Ge(100)-(2×1), with one H on each dimer atom, etch step (*Ge)2GeF2 + H2O(g) → (*Ge)GeF2(OH) + *GeH (H2O breaking the Ge-Ge back bond; once the site has reacted with 1 HF), 1.28 nm² cell | r²SCAN+rVV10 | length of the new Ge-O bond in the product: 1.78 Å | length of the new Ge-H bond in the product: 1.55 Å